Computed values

the reaction AlH3(N(CH3)3)* → AlH2(N(CH3)3)* + H* on Al-terminated θ-CuAl2(001) precovered with 1.1 acac per nm² (1.83 nm² cell, acac: acetylacetonate) was studied in rev-vdW-DF2 (remark: this method missed its lab check on clean surfaces' barriers), where its E_TS − E_IS, with the adsorbed reactant as initial state equals 0.56 eV and its E_a,app (from the gas-phase reactant) equals -1.09 eV.
the H dissociation step AlH(N(CH3)2)(ad) → Al(N(CH3)2)(ad) + H(ad) on the Al/Co-terminated CoAl(110) slab was studied in rev-vdW-DF2 (remark: this method missed its lab check), where its E_TS − E_IS, with the adsorbed reactant as initial state equals 0.03 eV.
the reaction AlCl2* → AlCl* + Cl* on Mo(111) was studied in r2SCAN+rVV10//rev-vdW-DF2 (remark: the same calculation in rev-vdW-DF2 missed its lab check), where its E_TS − E_IS, with the adsorbed reactant as initial state equals 0.20 eV.
the reaction CCH2CHC* → CCHCHC* + H* on Ru(0001) was studied in optB88-vdW//rev-vdW-DF2 (remark: the same calculation in rev-vdW-DF2 missed its lab check), where its E_TS − E_IS, with the adsorbed reactant as initial state equals 0.46 eV.